{"compound": "the reaction Ru(dmpd)2* → Ru(CH3C(CH)CHC(CH2)CH3)(dmpd)* + H* on Ru(10-15) precovered with 5.9 CO per nm²", "system": "1.69 nm² cell, dmpd: 2,4-dimethylpentadienyl", "method": "harmonic transition-state theory on r²SCAN+rVV10//rev-vdW-DF2", "remark": "the same calculation in rev-vdW-DF2 missed its lab check on clean surfaces' barriers; any barrier to entering the layer is left out; may be too fast, as any rise to the separated fragments isn't counted", "log10 of the reactive sticking probability at 300 °C, assuming no blocking by the layer": 0.0}
{"compound": "reaction H2O* → OH* + H* on Ir(111) precovered with 1.9 hfac per nm²", "system": "1.61 nm² cell, hfac: hexafluoroacetylacetonate", "method": "harmonic transition-state theory on RPBE//rev-vdW-DF2", "remark": "the layer rearranges into a higher form than its reference, and a lower one may exist; any barrier to entering the layer is left out", "log10 of the reactive sticking probability at 300 °C, assuming no blocking by the layer": -12.8}
{"compound": "SiH(CH3)3* → Si(CH3)3* + H* on Mo(110) precovered with 10.7 O/nm²", "system": "1.12 nm² cell", "method": "harmonic transition-state theory on rev-vdW-DF2", "remark": "this method missed its lab check on clean surfaces' barriers; the layer has a lower arrangement that the search missed; the barrier may be too high, as the path starts above the reactants' lowest state; the saddle has no imaginary mode on a rigid slab; any barrier to entering the layer is left out; may be too fast, as any rise to the separated fragments isn't counted", "log10 of the reactive sticking probability at 300 °C, assuming no blocking by the layer": -2.4}
{"compound": "the reaction CH3OH* → CH3O* + H* on Rh(211) precovered with 1.7 (Cp) per nm²", "system": "1.78 nm² cell", "method": "harmonic transition-state theory on RPBE//rev-vdW-DF2", "remark": "the search may have missed a lower arrangement of the layer; any barrier to entering the layer is left out", "log10 of the reactive sticking probability at 300 °C, assuming no blocking by the layer": -8.3}